First-principles data

At the RPBE on r²SCAN+rVV10 geometries level, a shorted FeCAP made of (111)-oriented Pca21 HfO2 and Ru(0001) electrodes (6 cation planes thick, hcp Ru strained to fit the film, abrupt single-domain model, polarization counted from cubic fluorite, with 1/2 N added for each outermost cation at its top interface, polarized away from the top interface) (remark: not checked against measurements) shows a change in electron barrier height at the top interface relative to the stoichiometric interface of 0.35 eV.